Computed values

tetragonal ordered Sn0.5Ge3.5C (I-4m2), +2% equibiaxial strain in (100) by PBEsol => volume 19.3 Å³ per atom
rhombohedral Zn4MgSe2Te3 (R3m), [1-100] axis strained uniaxially by -1% by PBEsol => volume 26.5 Å³ per atom
monoclinic GaKGeSe2S2 (C2) by HSE06 => volume 28.3 Å³ per atom
tetragonal GaCuSc2 (P4/mmm) by r2SCAN => volume 17.9 Å³ per atom